First-principles data

gaseous GeI2, name: diiodogermylene | ωB97X-D3(BJ) | r(Ge-I) (center to ligand): 2.515 angstrom | θ(I–Ge–I): 100 degrees